Calculated properties

Calculations on W2Se3Te [P3m1] (P3m1 order with 15% unlike pairs) with DFT-LDA (remark: doubtful: it includes the strain energy of another functional's geometry) yield an energy relative to the P3m1 order with 6% unlike pairs of -0.083 meV/atom.